Simulation summary

Compound, Space group, Case, Method, Remark, Result
intermetallic NiFe (11-20) surface, P-6m2, film thickness 6.2 Å, PBEsol, -, average nearest-neighbor distance 2.408 angstrom; height difference between the highest and lowest nuclei in the film 4.899 angstrom; minimum interatomic distance 2.395 angstrom
intermetallic W2NiAl5, P4/mmm, "neutral antisite aluminum on the tungsten sublattice (AlW) (next to 8 Al and 4 Ni), supercell of 32 atoms", PBE, doubtful, M_tot per cell 0.001 μ_B